First-principles data

When an O atom (bonded to 2 In and 2 Zn; 3.60 Å from the defect) at an O vacancy holding one H (charge +1; as H on metal; the missing O was bonded to 3 In and 1 Zn; nearest metals In at 2.3 Å, In at 2.4 Å, In at 2.4 Å, Zn at 2.7 Å and In at 2.9 Å) in amorphous In-Zn-O with In:Zn = 2:1 is calculated with r²SCAN (remark: not checked against measurements; a learned potential made the glass; the structure isn't a minimum in HSE06; includes a lasting rearrangement of the glass; without the cell's charged background, about 0.2 eV higher per unit of positive charge; with the core hole its sign may differ), the initial-state O 1s core-level binding energy shift relative to the O average in the defect-free film is 0.08 eV and the O 1s binding energy shift without final-state effects, relative to the same atom in the absence of the defect is -0.43 eV.

We ran r2SCAN+rVV10//rev-vdW-DF2 on the reaction Hf(N(CH3)2)Cp(NH)* → Hf(N(CH3)2)CpN* + H* on Hf/N-terminated HfN(100) (remark: this method puts whole depositions too far uphill) and found that its reaction energy with each species adsorbed separately is 0.14 eV.

When an O atom (bonded to 2 In and 2 Ga; 3.99 Å from the defect) at an O vacancy with one H 2.9 Å away (charge -1; as H on metal; the missing O was bonded to 2 In, 1 Ga and 1 Zn; the metals nearest to the vacant site are Ga at 1.6 Å, In at 1.9 Å, Zn at 2.3 Å, In at 2.3 Å and Zn at 3.0 Å) in amorphous indium gallium zinc oxide with an atomic ratio of In:Ga:Zn = 2:1:1 is calculated with r²SCAN (remark: such values missed their lab check; a learned potential made the glass; it may ionize in a larger cell; metals trap two of the electrons, and in HSE06 such forms are almost never as stable as charge +1), the ¹⁷O C_Q is -2.99 MHz and the quadrupolar asymmetry is 0.38.

We ran harmonic transition-state theory on r2SCAN+rVV10//rev-vdW-DF2 on the step 1,3-cyclohexadiene* → cyclo[CH2CHCHCHCHCH]* + H* on Mo(110) bearing a precoverage of 2.9 (CH3)3CN per nm² (1.75 nm² cell, chd: 1,3-cyclohexadiene) (remark: the same calculation in rev-vdW-DF2 missed its lab check on clean surfaces' barriers; may be too fast, as any rise to the separated fragments isn't counted) and found that its decadic logarithm of the forward rate coefficient in s⁻¹ at 200 °C is 10.3, its decadic logarithm of the forward rate coefficient in s⁻¹ at 300 °C is 10.8 and its decadic logarithm of the forward rate coefficient in s⁻¹ at 400 °C is 11.1.

We ran r²SCAN on interstitial Cl in TiAlN2 in I41/amd (another low site, Cl takes a site of N and pushes that atom out, Cl next to 3 Al and 3 Ti and 5 N, host N displaced off the lattice sites, 0.10 Å from the nearest ideal N site) and found that its lowest of the three local vibrational mode energies of Cl (host atoms fixed) is 35 meV, its second-lowest of the three local vibrational mode energies of Cl (host atoms fixed) is 43 meV and its highest Cl vibrational frequency ħω in the rigid-lattice approximation is 53 meV.

When gaseous GaMe2(iPr-amd)⁻ (doublet, anion of: (N,N'-diisopropylacetamidinato)dimethylgallium) is calculated with ωB97X-D3(BJ) (remark: the ion is at best metastable), the vibrational zero-point energy is 8.500 eV.

We ran LAK + Landauer transport on Si at the Σ9 (114)[1-10] symmetric tilt grain boundary in fcc Cu (substituting for Cu, 3.69 solute atoms per nm²) (remark: the same calculation in r2SCAN missed its lab check on pure metals' clean boundaries; a lower structure may exist; may not be converged) and found that its ΔRA relative to the clean boundary is 0.185 fΩ m², its resistance-area product is 0.307 fΩ m², its average reflection probability R is 25.8 % and its Landauer–Büttiker conductance per unit area is 0.8388 ×10¹⁵ S/m².

We ran r2SCAN+rVV10 on a 4-atom Sn nanocluster on W(110) with O occupying threefold hollows in a (2×1) superstructure at 50% of a monolayer (lowest form found, unreacted with the surface) (remark: this method missed its lab check; a larger cell may hold a lower, longer shape; the flat form isn't level) and found that its energy per atom to break the cluster up completely into isolated adatoms on the surface is -0.07 eV, its E_(N−1) + E1 − EN (adsorbed clusters and isolated adatom) is -0.30 eV, its cohesive energy per atom of the adsorbed cluster, including its bonding to the surface, vs. free atoms (positive = bound) is 3.51 eV and its fragmentation energy into adsorbed clusters of 2 and 2 atoms is -0.34 eV.

We ran r²SCAN on a Ga atom (neighbours O at 1.84, 1.85, 1.86 and 1.88 Å; nearest metal Ga at 3.16 Å; 2.27 Å from the defect) at an O vacancy (charge +2; the missing O was bonded to 1 In and 2 Ga; nearest metals Ga at 1.9 Å, In at 2.2 Å, Ga at 2.3 Å, Ga at 3.2 Å and Ga at 3.3 Å) in amorphous In-Ga-O with In:Ga = 1:5 (remark: such values missed their lab check; a learned potential made the glass) and found that its ⁷¹Ga quadrupole coupling C_Q (eQV_zz/h) is 20.3 MHz and its quadrupolar asymmetry is 0.48.

When F migration by the interstitial mechanism in Ta4N3 in I4/mmm (on the way F takes a site of N and pushes that atom out, in the slowest direction, nearly isotropic) is calculated with r2SCAN + harmonic transition-state theory (remark: not checked against measurements), the base-10 logarithm of the diffusivity D (m²/s) at 100 °C is -40.5, the base-10 logarithm of the diffusivity D (m²/s) at 400 °C is -25.5, the base-10 logarithm of the diffusivity D (m²/s) at 800 °C is -18.6, the activation energy for diffusion from the Arrhenius slope at 400 °C is 2.49 eV and the log₁₀ of the diffusivity prefactor in m²/s at 400 °C is -6.9.

We ran optB88-vdW//rev-vdW-DF2 on the reaction [CH3][N]1[SiH]2[N]([CH3])[C]12[CH3]* → cyclo[C(CH3)(NCH3)N(CH3)SiH]* on Ni/Si-terminated NiSi(010) (axes b < a < c) (remark: the same calculation in rev-vdW-DF2 missed its lab check; it probably has a faster way to split; further bonds break past the saddle; the top lies below the separated reactants or products) and found that its transition-state energy relative to the gas-phase reactant is -2.86 eV.

We ran RPBE on rescaled r2SCAN geometries on a P interstitial in IrO2 in P42/mnm (under 1 bar of P2, if no compound forms) (remark: not checked against measurements) and found that its log₁₀ ceq (dissolved P atoms per host atom, T = 100 °C) is -24.1, its log₁₀ ceq (dissolved P atoms per host atom, T = 400 °C) is -15.8 and its log₁₀ ceq (dissolved P atoms per host atom, T = 800 °C) is -11.8.

We ran r2SCAN with semicore states on a Ga atom (bonded to 5 O at 1.88 to 2.02 Å) in am-Ga2O3 (defect-free, quenched sample 5) (remark: such values missed their lab check; a learned potential made the glass) and found that its ⁷¹Ga quadrupole coupling C_Q (eQV_zz/h) is 11.0 MHz.

We ran GGA-PBEsol on diffusion of the pair of substitutional S and a vacancy on Sc sites along the Σ5 (210)[001] symmetric tilt grain boundary in L12 Al3Sc (remark: not checked against measurements; a path might leave an antisite behind; a lower path may exist) and found that its migration barrier Em, [1-20] direction is 2.01 eV.

We ran HSE on an Y substitutional on Al complexed with a Si substitutional on Al in α-Al2O3 (charge 0, spin 1/2, about C3 symmetry, nucleus: O with 1 Si at 1.71 Å and 3 Al at 1.90 to 2.11 Å, 1.71 Å from the atom with the most spin, mean of 3 alike) (remark: this charge is never the stable one; the sign means little, as η is near 1) and found that its e²qQ/h for ¹⁷O is -3.32 MHz and its η_EFG is 0.91.

We ran ωB97M(2) with measured sublimation enthalpies and rev-vdW-DF2's formation energy of the solid on the reaction RhCl(CO)2(g) + 2 Al(CH3)3(g) → RhAl(s) + Al(CH3)2Cl(g) + 2 CO(g) + 4 CH3(g) (remark: the same calculation in ωB97M-V missed its lab check) and found that its 298 K reaction enthalpy is 3.42 eV.

When the band of the O-H stretch of weakly hydrogen-bonded OH bonded to two Hf (the lower in wavenumber of 2 such; one mode per cell) at the reacting site before the step O-HfCl3* + H2O → O-HfCl2(OH)* + HCl (earlier: HfCl4 binds at O-H and loses Cl as HCl) on a-HfO2 surface at a coverage of 6.7 OH/nm² (1.2 nm² cell) is calculated with GGA-PBEsol (remark: one small patch, and a learned potential made the glass), the average length of the bonds undergoing the stretching vibration is 0.984 angstrom.

When a Ru substitutional on In in ZB InP (net spin 0 μB at charge +1 and 1 μB at charge 0) is calculated with HSE06 + one-dimensional multiphonon theory (remark: other routes probably dominate; such values missed their lab check badly, and real capture can be far faster), the σp (direct multiphonon, 300 K, q = 0) is 1.9e-21 cm², the σp (direct multiphonon, 150 K, q = 0) is 7.8e-24 cm², the σp (direct multiphonon, 450 K, q = 0) is 7.3e-20 cm², the direct multiphonon hole capture coefficient at 300 K for the defect in charge state 0 is 2.7e-14 cm³/s and the Ea of the hole-capture cross-section σp(T) around 300 K (initial charge state q = 0) is 0.23 eV.

When the band of the rock of NH2 bonded to Si (one mode per cell) at the reacting site before the step N-HfCl2(NH2)* + NH3 → N-HfCl(NH2)2* + HCl (earlier: HfCl4 binds at N-H and loses Cl as HCl, then NH3 replaces the grafted group's Cl with NH2, releasing HCl) on β-Si3N4(0001) with 6.0 NH2/nm² and 6.0 NH/nm² (1.5 nm² cell) is calculated with rev-vdW-DF2 (remark: not checked against measurements; less sure, as it couples to atoms that were held), the absolute IR intensity A per cell (E-field perpendicular to the surface) is 0.1 km/mol.

When the etch step *GaF + HF(g) → *GaF-F + H (on 1 O), where F is shared with In (HF splitting its H-F bond; once the site has reacted with 1 HF) on unpassivated surface of amorphous InGaZnO4 (at a site with one Ga that starts bonded to O at 1.87, O at 1.89, O at 1.90, O at 1.94 and F at 2.20 Å, 1.16 nm² cell) is calculated with r2SCAN+rVV10 (remark: one patch of a glass that a learned potential made; the reference surface relaxed to a lower form; the saddle covers only a later part of the step; charges from the smooth valence density), the q_Bader(reacting O) at the TS is -1.32 e, the q_Bader(reacting Ga) at the TS is 1.95 e, the q_Bader(reacting F) at the TS is -0.78 e and the q_Bader(reacting H) at the TS is 0.69 e.

We ran DD-r2SCAN on a Hf substitutional on Si complexed with a Hf substitutional on Si in α-quartz SiO2 in P3221 (in its lowest form at each charge) (remark: the pair may not be bound; not checked against measurements) and found that its (+1/0) CTL above the VBM is 2.45 eV.

We ran HSE06 on r2SCAN+rVV10 geometries on monoclinic (P21/c) Hf0.5Zr0.5O2 with Y on 3.12% of cation sites and F on 1.56% of anion sites (stress-free, one quasi-random Zr16Hf15YO63F cell) (remark: not checked against measurements) and found that its theoretical electronic band gap (counting any defect levels) is 5.42 eV.

When a N vacancy defect complexed with an Y substitutional on Al in wurtzite AlN in P63mc (charge 0, spin 1/2, about Cs symmetry, nucleus: Al with 3 N at 1.86 to 1.93 Å, 2.98 Å from the atom with the most spin, mean of 2 alike) is calculated with r2SCAN on HSE06 geometries (remark: the isotropic part lacks core polarization), the a_iso(²⁷Al) is 21.9 MHz and the ²⁷Al dipolar hyperfine coupling b (A∥ = a_iso + 2b) is 6.39 MHz.

We ran PBEsol ΔSCF on r2SCAN+rVV10 geometries on an O atom (in C4H9O; bonded to C, and to 2 Zn of the surface) of the adsorbed product of the step OH* + tBuOH → OtBu* + H2O on hydroxylated wz-ZnO(0001) (5.6 μ-OH nm⁻²) (coverage 0.92 per nm²) (remark: not checked against measurements; the slab has an unscreened polarization field; the product may have lower forms) and found that its core-level O 1s binding-energy shift (relative to O bonded to H and C in gaseous tBuOH) is -4.21 eV.